Calculated properties

Formula & Case & Theory & Remark & E_c − ε(+1/-1) [eV] & ε(+1/-1) − E_v [eV] \\
\hline
N on O's site in amorphous InGaZnO4 & at an O site originally bonded to Zn at 1.97 Å, In at 2.06 Å, In at 2.20 Å, In at 2.21 Å & DD-PBE0 & a learned potential made the glass; not checked against measurements, and a related check on crystals missed; one site in one model & 1.84 & 1.49 \\